DFT results

Compound & Space group & System & Method & Electron affinity (EA) [eV] \\
\hline
Cd2ZnSeTe2 & Cmc21 & (100) surface plane, 13.2 Å film & r²SCAN+D3(BJ)-ATM & 3.77 \\